Mg5SSe3Te [R3m] by GGA-PBEsol → volume 26.7 A^3/atom
YMnF6 [Fm-3m] by r²SCAN+rVV10 → formation energy -3.57 eV/atom
tetragonal LiCuSc2S4 (lithium copper scandium sulfide) [#121] by HSE12 → volume 21.9 A^3/atom
ScY3Ga2N6 [P3m1], on the lattice of ScIn3Ga2N6 by MACE-MPA-0+D3(BJ) (machine-learned potential) → lowest optical phonon frequency at Γ (imaginary shown as negative) 28.40 cm-1
tetragonal SrPdGa3 intermetallic [#107] by r²SCAN → calculated bandgap energy 0.00 eV
CoGe2Al6 [P-62m] by GGA-PBEsol → formation energy -0.19 eV/atom
triclinic RbAsCl3F [#1] by GGA-PBEsol (remark: without LO-TO splitting) → ω_max(Γ) 601 cm-1
orthorhombic Ca2HgF6 (calcium mercury fluoride) [#71], biaxial ε∥ = +2.4%, (001) plane by GGA-PBEsol → calculated direct gap Eg,dir 3.113 eV